monoclinic ordered Cd0.4Hg0.6S0.2Se0.2Te0.6 in Cm, #8 | vdW-DF-cx | formation energy referenced to the Cm phases of Cd5SSeTe3 and Hg5SSeTe3: -8.816 meV atom⁻¹